Calculated properties

Compound	Space group	System	Functional	Remark	Result
additional silver atom in the amorphous Si₃N₄ matrix	-	cell average, taking the minimum-energy configuration from each cell	r2SCAN+rVV10 on r2SCAN geometries	not checked against measurements; a learned potential made the glass; the guest binds to a flaw of the glass in some cells; charge or spin leaves the guest in some cells; inside a band	(+2/+1) CTL above the VBM -0.37 eV
reaction Pt(CH3)3(Cp)* → Pt(CH2)(CH3)2(Cp)* + H* on Si-terminated PtSi(011) (axes b < a < c) precovered with 3.8 CH3 per nm²	-	surface cell area 1.58 nm²	RPBE//rev-vdW-DF2	the reactant is unbound in this method, so this means little	activation energy (Ea) relative to the adsorbed reactant state 1.72 eV
thermal ALD of ScSi on Sc/Si-terminated ScSi(010) (axes c < a < b) from Sc(MeCp)3, then SiH3Cl	-	doses: 10 Pa for 2 s then 100 Pa for 10 s, with 5 s purges	a mean-field microkinetic model on RPBE//rev-vdW-DF2 (worse than guessing on published processes)	this model missed its lab check; the model has no silicide that is richer in Si; growth from the precursor alone may be false; the precursor already loosens a ligand as it lands; the model has no sink for the precursor's carbon, so any that stays limits growth; no growth of ScSi; that may be false, as this functional puts deposition too far uphill	net Sc gain per ALD cycle at a substrate temperature of 100 °C 0.00 atoms/nm²; net Sc gain per ALD cycle at a substrate temperature of 200 °C 0.00 atoms/nm²; net Sc gain per ALD cycle at a substrate temperature of 300 °C 0.00 atoms/nm²; net Sc gain per ALD cycle at a substrate temperature of 400 °C 0.00 atoms/nm²
decomposition of surface-bound RhH(PF₃)₄ to surface-bound Rh(PF₃)₄ and H on Rh(111) already carrying 7.6 H adatoms per nm²	-	surface cell area 1.57 nm²	rev-vdW-DF2	-	Rh–H distance in the transition state, breaking bond 2.40 Å; magnitude of the TS imaginary frequency with the slab atoms held fixed 445 1/cm; net atomic Bader charges summed over the adsorbate in the transition state -0.40 e; ZPE correction to Ea,fwd -0.05 eV
α-cristobalite SiO₂(101) with a surface NH₂ density of 4.9 nm⁻²	-	O atom (in O2; bonded to O; accepting an H bond from N) of reacted O3 (split into H2NO (with NH2 from the slab, with no bond to the surface) and O2 (on Si)), θ = 0.61 nm⁻²	r2SCAN ΔSCF on r2SCAN+rVV10 geometries	its lab check passed, but had no case like this; one of several forms of this termination; the surface is metastable, as it has a lower form; other products may be lower; less sure, as electrons probably drifted into a level that the hole pulls down	O 1s core ionization energy (relative to the vacuum level of the surface with no adsorbate, calibrated using one experimental peak) 536.66 eV; EB(O 1s) − EB(substrate O 1s) 0.30 eV; core-hole screening contribution to the O 1s BE shift relative to the substrate signal -1.42 eV
β-Si3N4	P63/m	Hf on Si's site next to a vacancy of N, in its lowest form at each charge	r2SCAN	not checked against measurements	(0/−1) CTL above the VBM 2.40 eV; linear pressure coefficient of ε(0/-1) − E_VBM 13 meV/GPa; pressure coefficient of EC − ε(0/-1) 1 meV/GPa
monoclinic HfO₂	-	tin–titanium complex (Sn_Hf–Ti_Hf), charge -1, spin 1/2, about C1 symmetry, nucleus: O with 1 Ti at 2.02 Å and 2 Hf at 2.03 to 2.09 Å, 2.02 Å from the atom with the most spin	PBEsol on HSE06 geometries	-	isotropic ¹⁷O hyperfine constant A_iso 4.28 MHz; ¹⁷O dipolar hyperfine coupling T (A∥ = a_iso + 2T) -1.91 MHz; CQ(¹⁷O) -1.10 MHz; net unpaired spin inside the atomic Voronoi polyhedron 0.009 electrons
4H-SiC	-	scandium–scandium complex (Sc_Si–Sc_Si), 4H host, spin-1/2 pair with charge -1 on two quasi-cubic silicon sites, roughly C1 symmetry	HSE06	-	spin population summed over all C atoms 0.86 electrons; spin population summed over all Sc atoms 0.12 electrons; spin population summed over all Si atoms 0.02 electrons
a Si vacancy near the interface of SiO2 on Si0.75Ge0.25(001) strained to Si	-	7.8 Å into the Si0.75Ge0.25 from interface 1, at a site bonded to 1 Ge + 3 Si, Fermi level at the VBM of Si0.75Ge0.25, against Si	r2SCAN	one site in one model; not checked against measurements	E_f (q = +2) 4.29 eV; E_f (q = +1) 3.77 eV; E_f (q = 0) 3.49 eV; E_f (q = -1) 3.74 eV; E_f (q = -2) 4.28 eV
zinc-blende GaAs	F-43m	Ru on Ga's site, in its lowest form at each charge	HSE06	the spin is unsure	(0/−1) CTL above the VBM 1.06 eV; linear pressure coefficient of ε(0/-1) − E_VBM 12 meV/GPa; pressure coefficient of EC − ε(0/-1) 105 meV/GPa
polar orthorhombic (Pca21) ZrO₂ with La on 6.25% of the cation sites and Nb on 6.25% of the cation sites	-	on a (001) polar-phase template at 0% epitaxial strain, in its own energetically favored orientation, one Zr₂₈La₂Nb₂O₆₄ quasirandom configuration	HSE06 on r2SCAN+rVV10 geometries	not checked against measurements	calculated band gap (counting any defect levels) 4.63 eV
N₂H₄* → NH₂NH* + H* on Ru(101̄5) with 2.4 nm⁻² of preadsorbed N,N'-dimethylacetamidinate	-	1.69 nm² cell, Me-amd: N,N'-dimethylacetamidinate	r2SCAN+rVV10//rev-vdW-DF2	the same calculation in rev-vdW-DF2 missed its lab check on clean surfaces' barriers; the barrier may be too high, as the path starts above the reactants' lowest state	activation energy (Ea) relative to the adsorbed reactant state 0.86 eV; activation energy of the reverse reaction from the separately adsorbed products 1.34 eV
dimerized Ge(100)-(2×1) with each dimer atom's dangling bond saturated by one H	-	ordered monolayer of the alkene C8H7F9 (Ge-H* + R-CH=CH2 → Ge-CH2CH2R*, R = 1H,1H,2H,2H-perfluorohexyl), surface density 3.13 molecules per nm², 2 in each cell	rev-vdW-DF2	this kind of calculation missed its lab check; such changes were mostly too negative	work function change upon coating (vacuum level shift, no band bending) 0.07 eV
amorphous phase of InGaZnO₄	-	one Ar atom, at one cell's bottleneck, in a ring of 1 Ga, 2 In, 2 Zn and 5 O atoms, centred 1.79 Å from the nearest atom of the undisturbed glass, closest contact Ar to In 2.54 Å	r2SCAN+rVV10	not checked against measurements; a learned potential made the glass; bonds of the glass change; one of the path's saddles is unconfirmed, so the barrier may be too low; a lower path may be missing	permeation barrier (highest point on the lowest-barrier path through the glass, relative to the free gas) 4.10 eV; diffusion energy barrier ΔE_diff (top of the easiest pathway through the glass, with the lowest-energy site as zero) 2.86 eV; zero-point energy correction to the permeation barrier 0.03 eV
near-interface V_As in a pseudomorphic In₀.₅Al₀.₅As/In₀.₅Ga₀.₅As(001) heterostructure	-	9.5 Å into the In0.5Ga0.5As from interface 2, at a site bonded to 2 Ga + 2 In, Fermi level at the VBM of In0.5Ga0.5As, against grey As	HISS	one site in one model; not checked against measurements	E_f (q = +3) 2.53 eV; E_f (q = +2) 2.70 eV; E_f (q = +1) 2.30 eV; E_f (q = 0) 3.29 eV; E_f (q = -2) 5.66 eV
zincblende Zn₀.₆₇Mg₀.₃₃O with 4.17% Ge and 4.17% charge-compensating vacancies on the cation sublattice	-	σ = 0, single SQS configuration, Zn₂₈Mg₁₆Ge₂O₄₈	r2SCAN	not checked against measurements	a lattice parameter 4.564 Å
amorphous gallium zinc oxide with an atomic Ga:Zn ratio of 1:2	-	O atom (bonded to 2 Ga and 1 Zn; 2.72 Å from the defect) at an O vacancy with one H 2.1 Å away (charge +1; as H on metal; the missing O was bonded to 3 Ga; the metals nearest to the vacant site are Ga at 1.9 Å, Ga at 2.2 Å, Ga at 2.4 Å, Zn at 2.6 Å and Zn at 2.7 Å)	HSE06 on r2SCAN geometries	such values missed their lab check; a learned potential made the glass; the sign means little, as η is near 1	¹⁷O quadrupolar coupling constant C_Q 5.67 MHz
zinc-blende CdTe	F-43m	As on Te's site next to Cl on Te's site, charge 0, atom: Cd with 1 As at 2.54 Å and 2 Te at 2.82 Å, 2.5 Å from the defect	r2SCAN	-	ground-state Bader charge of Cd 0.56 e; Cd Bader charge variation ΔQ with respect to the perfect lattice -0.04 e
MoS₂	-	S recoil, 2H, 3-fold Mo-coordinated PKA, 150 atoms, T = 0 K, r2SCAN+rVV10 lattice constants, PKA direction [0.8 -1 0.2 -0.14] at 60° to a bond, impact parameter 1.4 Å on the S atom 2.8 Å ahead	r2SCAN molecular dynamics	not checked against measurements	stored energy of the relaxed damage for a recoil energy of 13.1 eV 6.00 eV; stored energy of the relaxed damage for a recoil energy of 14.3 eV 6.00 eV
rutile SnO₂(110) fluorinated to a coverage of 9.3 F atoms/nm²	-	reaction Sn* + 4 F* + 2 Hacnac(g) → Sn vacancy + SnF2(acnac)2(g) + 2 HF(g) (acnac = 4-iminopent-2-en-2-olate) at a top Sn atom (originally bonded to 5 O and 1 F), 1.29 nm² surface cell	rev-vdW-DF2//r2SCAN+rVV10	r2SCAN+rVV10 missed its lab check on which materials etch; sensitive to the slab's thickness	overall reaction energy per removed atom 3.84 eV
the aqueous cleavage of the Si-N bond of Si(NH2)3-NHBH2 (a cluster model of SiBN) by HF	-	3 further explicit waters, etchant at 1 mol/L, associative path	DLPNO-CCSD(T)/CBS//B3LYP-D4 plus ωB97M-V/SMD solvation	this method missed its lab check; probably overstates the barrier, as another protonated group would leave first; ωB97M-V's Si-N barriers are far below those from measured etch rates	Gibbs free energy of activation ΔG‡ at 25 °C for the greatest climb from the reactants or any previously reached minimum 99.3 kJ/mol
the gas-phase ligand exchange Pt(CH3)3Cp + Si2H6 → PtH(CH3)2Cp + CH3SiH2SiH3	-	-	PW6B95-D3(BJ) on a saddle from the learned potential OrbMol-v2	not checked against measurements; DFT didn't confirm this saddle	relative electronic energy ΔE of the singlet TS (separated reactants as zero) 148.0 kJ/mol
the reaction Cu(P(CH3)3)(Cp)* → Cu(P(CH3)3)* + (Cp)* on Al-terminated θ-CuAl2(001) precovered with 3.3 (Cp) per nm²	-	1.83 nm² cell	harmonic transition-state theory on rev-vdW-DF2	this method missed its lab check on clean surfaces' barriers; the barrier may be far too high, as the path may not begin at the reactant's lowest pose; the surface itself rearranges; the layer rearranges into a higher form than its reference, and a lower one may exist; the search may have missed a lower arrangement of the layer; any barrier to entering the layer is left out; may be too fast, as any rise to the separated fragments isn't counted	log10 of the reactive sticking coefficient at 300 °C, neglecting site blocking by the layer -5.2
Zn2SnO4 (P4122) with H on 6.25% of the O sites (3.1×10²¹ cm⁻³)	-	periodic array of neutral dopants, site beside 3 Zn and 1 Sn, at the undoped r2SCAN lattice, site symmetry 1, no spin-orbit coupling	TASK on r2SCAN geometries	not checked against measurements; its carriers are neither clearly free nor bound	ΔE_VBM (doped minus undoped, host cores aligned) -0.051 eV; valence-band-edge spectral weight after doping 81 %; H character of the VBM 0.0 %; conduction-band shift ΔEc relative to the undoped crystal, aligned at the host cores 0.348 eV; conduction-band-edge spectral weight after doping 86 %; H contribution to the conduction band minimum 4.3 %
amorphous In-Zn oxide (In:Zn = 5:1)	-	In atom (bonded to 5 O; 3.97 Å from the defect) at an O vacancy (charge +2; the missing O was bonded to 4 In; nearest metals In at 2.3 Å, In at 2.7 Å, In at 2.7 Å, In at 2.9 Å and In at 3.5 Å)	LAK on r2SCAN geometries	such values missed their lab check, which had only other elements; a learned potential made the glass; includes a lasting rearrangement of the glass	¹¹⁵In quadrupole coupling C_Q (eQV_zz/h) -145 MHz
Mo-doped MgZnO₂ (Pmc2₁), 6.25% Mo_Zn, 1.3×10²¹ cm⁻³	-	ordered alloy, periodic array of neutral dopants, at the undoped r2SCAN lattice, site symmetry 1, no spin-orbit coupling	LAK on r2SCAN geometries	not checked against measurements; another form is close in energy, and other methods may prefer it; its carriers are neither clearly free nor bound	doped-to-undoped conduction band velocity ratio at the filling level for one electron per dopant, corrected for supercell band folding 0.88; fraction of spectral weight remaining in the unfolded conduction band at the one-electron-per-dopant filling level 84 %; proportion of conduction-band wavefunction weight on Mo sites at EF assuming one electron per dopant 13 %; CB weight on replaced host atom (undoped, at EF for n = N_dopant) 2.0 %
hydrogen loss from adsorbed (CH₃)₂NNH₂ ((CH₃)₂NNH₂* → CH₃N(CH₂)NH₂* + H*) on the Ir(111) slab carrying 1.9 preadsorbed C5H4Me groups per nm²	-	surface cell area 1.61 nm²	harmonic transition-state theory on optB88-vdW//rev-vdW-DF2	the same calculation in rev-vdW-DF2 missed its lab check on clean surfaces' barriers; may be too fast, as any rise to the separated fragments isn't counted	log10 of the forward rate constant in s⁻¹ at 200 °C 3.7; log10 of the forward rate constant in s⁻¹ at 300 °C 5.2; log10 of the forward rate constant in s⁻¹ at 400 °C 6.3
a shorted capacitor of polar (Pca21) Hf0.5Zr0.5O2 (001) between Ag(110) electrodes	-	8 cation planes thick, ordered alloy, fcc Ag strained to fit the film, abrupt single-domain model, polarization counted from cubic fluorite	LDA on r2SCAN+rVV10 geometries	the same calculation in r2SCAN+rVV10 missed its lab check; the electrode is strained by up to 6.8%; an electrode reconstructed; includes any change in the interface's bonding	ferroelectric modulation of the electron barrier height (polarisation away from minus towards the electrode) 0.51 eV
In-segregated Mo(110)/Ru(0001) coincidence interface	-	1 solute per 1.05 nm², 15:16 surface unit cell match, twist angle 24.7°, Ru strain 3% and 0.9%	RPBE	the same calculation in r2SCAN missed its lab check; an idealized interface, with no sites tried inside the Ru	effect of solute on work of separation, per solute atom, Rice-Wang (positive = cohesion-enhancing, negative = embrittling), Ru-side fracture surface carrying the solute -1.48 eV
Pt	Fm-3m	Zn on Pt's site at the 1/2⟨110⟩ edge dislocation, Burgers vector 1/2⟨110⟩, line along ⟨112⟩, glide plane (111), one defect per 9.6 Å of line	PBEsol	the same calculation in r2SCAN missed its lab check in other metals	binding energy to the dislocation (positive = attractive) 0.04 eV
ligand-exchange pathway from SnH₂Cl₂ + BH₃ to SnH₃Cl + BH₂Cl in the gas phase	-	-	r2SCAN-D4//ωB97X-D3(BJ)	not checked against measurements	H(TS) − H(separated reactants) at 298 K on the singlet (S = 0) surface -14.6 kJ/mol
FeCl2(10-14)	-	reaction Fe* + 2 Cl* + en(g) → Fe vacancy + FeCl2(en)(g) (en = ethylenediamine) at a top Fe atom (originally bonded to 5 Cl), 1.50 nm² cell	RPBE//r2SCAN+rVV10	not checked against measurements; includes a rearrangement of the surface; its electronic state is in doubt; the vacancy's form may be peculiar to r2SCAN+rVV10	overall reaction energy per removed atom -1.25 eV